DFT results

diamond (carbon), V_C-Ge_C, charge +1, spin 1/2, about C2h symmetry, nucleus: C with 3 C at 1.51 to 1.53 Å and 1 Ge at 2.02 Å, with the most spin, mean of 2 alike
functional: DD-PBE0 on HSE06 geometries
isotropic ¹³C hyperfine coupling constant: 78.7 MHz
b(¹³C) (where A∥ = a + 2b): 25.7 MHz
spin density integrated over the atom's Voronoi cell: 0.219 electrons